First-principles data

Compound, Space group, Method, Fröhlich coupling α of the more strongly coupled carrier
KSrSiTe3, "C2/m, no. 12", "PBEsol's bands and phonons, by Fröhlich's formula", 2.4